crystal	space group	system	functional	remark	result
(001)-oriented Cs2Li3GaO4 surface	#72	terminated by half a plane of Cs over 2 O	r2SCAN meta-GGA	-	surface energy γ 0.3 J/m^2
Sc2Se2S	#12	S vacancy, under the most favorable growth conditions for the defect	r²SCAN with HSE06 band edges	further charges may be stable	formation energy with the Fermi level at midgap 1.11 eV
Sc5AsSe4	#71	-	r2SCAN meta-GGA	-	minimum scandium–arsenic bond distance d_min 2.67 Å; minimum scandium–selenium bond distance d_min 2.73 Å
(100)-oriented SrCo2GeN surface	#63	terminated by SrCo2GeN over SrCo2GeN	r2SCAN meta-GGA	-	mean in-plane tensile surface stress 0.8 N/m
BaAg2O2	#141	N incorporated on the O sublattice, in equilibrium with the competing phases the host would decompose into	r²SCAN with HSE06 band edges	-	defect formation energy at the valence band maximum (q = +1) 3.81 eV; defect formation energy at the valence band maximum (q = 0) 4.54 eV; defect formation energy at the valence band maximum (q = -1) 6.08 eV
(11-1)-oriented Na2PdF4 surface	#14	terminated by F over F and F	r2SCAN meta-GGA	-	Δz of surface F (positive away from the slab center) -0.23 Å
YCuTeS	#14	S vacancy, under the most favorable growth conditions for the defect	r²SCAN with HSE06 band edges	further charges may be stable	defect formation energy at the valence band maximum (q = +2) 1.26 eV; defect formation energy at the valence band maximum (q = +1) 1.87 eV; defect formation energy at the valence band maximum (q = 0) 2.35 eV
MgCd3Te4	I-42m	-	r²SCAN+rVV10	-	theoretical direct gap E_g,dir with spin-orbit coupling included 1.38 eV